Computed values

Crystal; Case; Theory; Vertical position of Ru above the clean surface's outermost atoms [Å]; Ru off-centering distance [Å]; Minimum Ru–Si interatomic distance [Å]; net charge on ruthenium (Bader partitioning) [e]; Maximum displacement of the host atoms [Å]
Ru in place of one Ti atom 0.8 Å below the Si/Ti-terminated TiSi(210) surface; axes b < c < a; rev-vdW-DF2; -1.02; 0.19; 2.35; -0.70; 0.13